Computed values

Formula	Space group	Method	Shear modulus [GPa]	Young's modulus E [GPa]
ScTe4Zr2	C2/m	r²SCAN	34	84
Cd(NO3)(OH)·H2O	Pbca	r²SCAN+rVV10	6	18
Mo10Na6O33	P-1	r²SCAN	22	55
GeLu2O5	C2/c	r²SCAN	55	136